Computed values

PBEsol gives the (110) facet of Ba3MgAg2 (P4/mmm) (thickness t = 5.7 Å) a surface energy σ of 0.4 J/m².
PBEsol gives the (111) facet of nickel (thickness t = 12.0 Å) a surface energy σ of 2.3 J/m². When Ni (Fm-3m) is measured, the mean surface energy is 1.81 J/m² (solid at melting point).
HSE06 gives the (11-20) facet of SrIrZn2 (R-3m) (thickness t = 10.7 Å) (remark: doubtful: it includes the strain energy of another functional's geometry) a surface energy σ of 1.1 J/m².
PET-OMat-S+D3(BJ) (machine-learned potential) predicts that the (110) facet of zircon dysprosium orthovanadate (thickness t = 5.0 Å) has a surface energy σ of 1.0 J/m².
HISS predicts that the (10-10) facet of Fe2Co3Ge (P-3m1) (thickness t = 13.8 Å) (remark: doubtful: it includes the strain energy of another functional's geometry) has a surface energy σ of 2.7 J/m².
r²SCAN gives the (100) facet of In6PSb5 (C2) (thickness t = 20.4 Å) a surface energy σ of 0.4 J/m².
PBEsol gives the (11-20) surface of Mn2ZnO6 (P-31m) (9.6 Å film) a surface energy σ of 0.9 J/m².
vdW-DF2 gives the (010) facet of Au3GeSb (P-1) (thickness t = 18.7 Å) (remark: doubtful: it includes the strain energy of another functional's geometry) a surface energy σ of 0.3 J/m².